Simulation summary

## BPH6 [Pmn21], (310) surface
r2SCAN+rVV10 results
surface energy: 0.12 J/m2